{"formula": "the reaction Mo(N(CH3)2)(NH3)* → Mo(N(CH3)2)(NH2)* + H* on Mo/N-terminated β-Mo2N(001)", "xc": "r2SCAN+rVV10//rev-vdW-DF2", "remark": "the same calculation in rev-vdW-DF2 missed its lab check", "activation barrier from the adsorbed reactant [eV]": 0.69}
{"formula": "a-InGaZnO4 (low density, 4.75 g/cc)", "case": "In atom (bonded to 4 O; 2.72 Å from the defect) at interstitial H (charge -1; as a hydroxyl; nearest metals In at 2.6 Å, Zn at 2.7 Å, In at 2.7 Å, Ga at 3.0 Å and Ga at 3.1 Å)", "xc": "r²SCAN", "remark": "not checked against measurements; a learned potential made the glass; metals trap two of the electrons, and in HSE06 such forms are almost never as stable as charge +1; without the cell's charged background, about 0.2 eV higher per unit of positive charge; with the core hole its sign may differ", "initial-state In 1s binding-energy shift (relative to its element's mean in the defect-free film) [eV]": 0.39, "initial-state In 1s binding-energy shift (relative to the same atom without the defect) [eV]": 0.16}
{"formula": "SiCl2 + Cl⁺ + 2e⁻ channel in the electron ionization of gas-phase SiCl3", "xc": "ωB97M-V//ωB97X-D3(BJ)", "remark": "not checked against measurements", "thermochemical threshold energy at 0 K [eV]": 15.69}
{"formula": "SiCl4 on clean Si0.5Ge0.5(100)-p(2×2) with buckled dimers", "case": "coverage 0.82 per nm², intact", "xc": "ωB97M-V//r2SCAN+rVV10", "remark": "the same calculation in r2SCAN+rVV10 missed its lab check; one random arrangement of the alloy; at best metastable, as a reacted form is lower in r2SCAN+rVV10", "adsorption energy (negative if bound) [eV]": -0.58}
{"formula": "rock salt tin antimonide", "sg": "Fm-3m", "xc": "RPBE + Boltzmann transport with electron-phonon scattering", "remark": "the same calculation in r2SCAN missed its lab check; without dispersion, so weakly bound layers or chains may lie too far apart; the phonons aren't converged", "phonon-limited resistivity at 295 K [μΩ cm]": 14.3, "electron mean free path at 295 K, as ρλ over the phonon-limited resistivity [nm]": 6.49}
{"formula": "the reaction SiHN(CH3)2* → SiN(CH3)2* + H* on Ni/Si-terminated NiSi(111)", "xc": "optB88-vdW//rev-vdW-DF2", "remark": "not checked against measurements", "reaction energy (each species adsorbed separately) [eV]": -0.24}
{"formula": "(Zn, Ti)-codoped w-GaN with Zn on 8.33% and Ti on 8.33% of cation sites", "case": "(0001) film at +2% biaxial strain, one quasi-random Ga40Zn4Ti4N48 cell", "xc": "r²SCAN", "remark": "not checked against measurements", "lattice constant a [Å]": 3.267, "lattice constant c [Å]": 5.125}
{"formula": "Al3Sc", "sg": "Pm-3m", "case": "randomly placed interstitial O atoms, 12.0 per 100 lattice sites", "xc": "r2SCAN on PBEsol geometries", "density of states at the Fermi level [states/(eV atom)]": 0.34}
{"formula": "hexagonal CdS (cadmium monosulfide)", "sg": "P63mc", "case": "zinc on a cadmium site at an I2-type (0001) stacking fault, charge 0", "xc": "PBEsol on r2SCAN geometries", "remark": "not checked against measurements", "segregation energy (on the site nearest the fault plane, negative if bound) [eV]": -0.003, "segregation energy (on the lowest site near the fault, negative if bound) [eV]": -0.006}
{"formula": "single Ru adatom on Cu(111) covered by one pseudomorphic Zn layer", "xc": "transition-state theory on RPBE with r2SCAN+rVV10's prefactor", "remark": "not checked against measurements; the adatom is metastable, as it's lower once it enters or rearranges the surface; functionals disagree on its spin; the added element's arrangement is assumed", "rate per path of hopping in the easiest direction (25 °C) [s⁻¹]": 300000, "rate per path of hopping in the easiest direction (100 °C) [s⁻¹]": 7.7e+06, "rate per path of hopping in the easiest direction (250 °C) [s⁻¹]": 3.2e+08, "rate per path of hopping in the easiest direction (400 °C) [s⁻¹]": 2.5e+09}
{"formula": "hydroxylated monoclinic ZrO2(-111), with 4.5 bridging OH per nm²", "case": "reaction O-H* + MoO2Cl2 → O-MoO2Cl* + HCl at a full inhibitor layer of butanal (bound by butanal + H* → C4H9O*; 3.0 per nm²), less one molecule per cell,, 1.33 nm² cell", "xc": "r2SCAN+rVV10", "remark": "not checked against measurements; other bonds change too", "reaction energy (from the separated reactants to the separated products) [eV]": -0.84}
{"formula": "silicon adatom on the silicon-terminated (10-12) face of C40-phase VSi2", "case": "ideal cut, lowest-energy termination", "xc": "RPBE", "remark": "the same calculation in r2SCAN missed its lab check on pure metals' adatoms; a lower path may exist; uses lower magnetic states in which it wasn't relaxed; this ideal face wouldn't be stable in equilibrium", "migration barrier (across [010]) [eV]": 0.99, "migration barrier counted from the lowest metastable state on its path (across [010]) [eV]": 0.94}
{"formula": "aqueous Si–O scission in a Si(OH)3-OSi(OH)3 cluster used to model SiO2 (H2O as the attacking species, F⁻ as the assisting anion)", "case": "3 further explicit waters, etchant at 1 mol/L, associative path", "xc": "PBE0-D3(BJ)/SMD//B3LYP-D4", "remark": "this method missed its lab check", "Gibbs energy of the reactant complex relative to the separated reactants (25 °C) [kJ/mol]": -16.9, "Gibbs energy of the intermediate relative to the separated reactants (adduct, 25 °C) [kJ/mol]": 51.2, "Gibbs energy of the second transition state relative to the separated reactants (Si-O breaks and H transfer, 25 °C) [kJ/mol]": 55.1, "Gibbs energy of the product complex relative to the separated reactants (25 °C) [kJ/mol]": -10.1}
{"formula": "cubic Ir (iridium)", "sg": "Fm-3m", "case": "(112) slab, unreconstructed, vicinal to (111)", "xc": "RPBE on rescaled PBEsol geometries", "remark": "not checked against measurements", "surface energy [J/m²]": 2.5}
{"formula": "gallium-doped wurtzite Al0.75Sc0.25N (16.7% of cation sites)", "case": "(0001) film at -3% biaxial strain, one quasi-random Al28Sc12Ga8N48 cell, lowest unconstrained path found for polarization reversal in 48 formula units", "xc": "r²SCAN", "remark": "not checked against measurements", "switching barrier [meV per formula unit]": 90.6}
{"formula": "Ti(CH2)(CH3) adsorbed on Si-terminated C49-TiSi2(021) (axes a < c < b)", "xc": "optB88-vdW//rev-vdW-DF2", "remark": "the same calculation in rev-vdW-DF2 missed its lab check", "formation energy (against Ti(s), CH4(g) and H2(g)) [eV]": 0.21}
{"formula": "gaseous CH2OMe", "case": "name: methoxymethyl radical", "xc": "ωB97X-D3(BJ)", "shortest C-H bond length [Å]": 1.082, "longest C-H bond length [Å]": 1.096, "shortest C-O bond length [Å]": 1.352, "longest C-O bond length [Å]": 1.419}
{"formula": "gas-phase reaction BMe3 + H2O → BMe2(OH) + CH4", "xc": "transition-state theory on ωB97M-V//PBE0-D3(BJ)", "remark": "not checked against measurements; the barrier from the reactants' complex may be much higher", "log10 of the rate per molecule in s⁻¹ under 100 Pa of the co-reactant (200 °C)": -8.1, "log10 of the rate per molecule in s⁻¹ under 100 Pa of the co-reactant (300 °C)": -6.2, "log10 of the rate per molecule in s⁻¹ under 100 Pa of the co-reactant (400 °C)": -4.9}
{"formula": "gaseous Ni(dmap)2⁻", "case": "anion of: bis(1-dimethylamino-2-propoxo)nickel", "xc": "ωB97M-V//ωB97X-D3(BJ)", "ground-state spin multiplicity": 2}
{"formula": "superlattice of alternating rutile TiO2 and ZrO2 layers in the (101) orientation", "case": "2 and 1 cation planes in turn, stress-free, space group P21/c", "xc": "DD-PBE0 on r2SCAN+rVV10 geometries", "remark": "not checked against measurements; the rutile cell can't hold a distortion that may lower it", "calculated band gap [eV]": 3.6}
{"formula": "CHNH2_ad → CHNH_ad + H_ad on Al-terminated γ-TiAl (110)", "xc": "optB88-vdW//rev-vdW-DF2", "remark": "the same calculation in rev-vdW-DF2 missed its lab check", "activation barrier from the adsorbed reactant [eV]": 0.86}
{"formula": "CuCl2 (001)", "case": "reaction Cu(en)* + 2 Cl* → Cu vacancy + CuCl2(en)(g) (en = ethylenediamine) at a top Cu atom (originally bonded to 4 Cl), 1.67 nm² cell", "xc": "rev-vdW-DF2//r2SCAN+rVV10", "remark": "not checked against measurements; a lower magnetic state may exist; its electronic state is in doubt", "desorption energy of the etch product [eV]": 2.67}
{"formula": "samarium-doped Hf0.5Zr0.5O2 in the polar Pca2_1 phase, Sm on 6.25% of cation sites with compensating V_O on 1.56% of O sites", "case": "stress-free, one quasi-random Hf15Zr15Sm2O63 cell, uniform polarization reversal through the tetragonal structure", "xc": "r2SCAN+rVV10", "remark": "the tetragonal structure is distorted; 4f levels left out", "volume per cation site (at the transition state) [Å³]": 34.04, "calculated band gap (at the transition state) [eV]": 4.1}
{"formula": "gas-phase reaction Ta(NtBu)(NEtMe)3 + HF → Ta(NtBu)F(NEtMe)2 + HNEtMe", "xc": "transition-state theory on PBE0-D3(BJ)", "remark": "not checked against measurements; the reactants first form a complex; the barrier from the reactants' complex may be much higher", "log10 of the rate per molecule in s⁻¹ under 100 Pa of the co-reactant (200 °C)": 5.7, "log10 of the rate per molecule in s⁻¹ under 100 Pa of the co-reactant (300 °C)": 5.0, "log10 of the rate per molecule in s⁻¹ under 100 Pa of the co-reactant (400 °C)": 4.6}